Fe2NiSn3 (Cmmm) by DFT-LDA => mean density of states in a window of roughly ±0.2 eV centred on EF 0.767 states/eV per atom, spin polarisation near the Fermi level -25.03 %, highest spin moment of any atom 1.142 μB
Sr2Zn2InGa5 (C2) by hybrid DFT (HSE06) => mean density of states in a window of roughly ±0.2 eV centred on EF 0.250 states/eV per atom